Computed values

Compound  System  Method  Remark  Result
CpNiNO/(CH₃)₃CNH₂ thermal ALD process for Ni on a Ni(111) surface  doses: 10 Pa for 2 s then 100 Pa for 10 s, with 5 s purges  a mean-field microkinetic model on RPBE//rev-vdW-DF2 (worse than guessing on published processes)  this model missed its lab check; the model has no sink for the precursor's carbon, so any that stays limits growth; no growth of Ni, with solid C favoured; that may be false, as this functional puts deposition too far uphill; the precursor alone deposits more if its residues can form a compound  net Ni growth per cycle (400 °C) 0.00 atoms/nm²
thermally activated ALD of NiSi on Ni/Si-terminated NiSi(111) with Ni[MeC(NMe)2]2 in the first half-cycle and SiH₃N(CH₃)₂ in the second  doses: 10 Pa for 2 s then 100 Pa for 10 s, with 5 s purges, Me-amd: N,N'-dimethylacetamidinate  a mean-field microkinetic model on r2SCAN+rVV10//rev-vdW-DF2 (worse than guessing on published processes)  this model missed its lab check; growth from the precursor alone may be false; the precursor already loosens a ligand as it lands; the model has no sink for the precursor's carbon, so any that stays limits growth; saturation is unsure, as dense layers rebuild the surface; unlimited, CVD-like growth from an endless supply of gas, off the film's composition, with solid C favoured; the cycles swing, perhaps falsely, and their mean is taken  net Ni growth per cycle (200 °C) 5.0 atoms/nm²; net Si growth per cycle (200 °C) 2.8 atoms/nm²; net Ni growth per cycle (300 °C) 120 atoms/nm²; net Si growth per cycle (300 °C) 230 atoms/nm²
thermal ALD of Ni2Si on Ni-terminated δ-Ni2Si(100) (axes b < a < c) from Ni(EtCp)2, then SiH3N(CH3)2  doses: 10 Pa for 2 s then 100 Pa for 10 s, with 5 s purges  a mean-field microkinetic model on optB88-vdW//rev-vdW-DF2 (worse than guessing on published processes)  this model missed its lab check; growth from the precursor alone may be false; the model has no sink for the precursor's carbon, so any that stays limits growth; saturation is unsure, as dense layers rebuild the surface; no growth of Ni2Si, with solid C favoured; that may be false, as this functional puts deposition too far uphill  net Ni growth per cycle (100 °C) 0.00 atoms/nm²; net Si growth per cycle (100 °C) 0.0057 atoms/nm²